Calculated properties

PBEsol+SOC run on cubic intermetallic MnRuFeAl (F-43m, #216) (remark: not the ground state) finished: magnetization M = 0.51 μB/atom
BLYP+D3 run on rhombohedral KClF6 (R-3m, #166), (11-20) biaxial strain, ε = +1.6% finished: volume per atom = 15.0 Å^3/atom